substitutional As on Si sites at the (110) twin boundary of MnP-type NiSi, most open Si substitutional site, solute coverage 1/0.68 nm⁻² | DFT-r2SCAN (remark: not checked against measurements) | segregation energy from substitutional solution in the NiSi bulk (negative when the solute is bound) -0.16 eV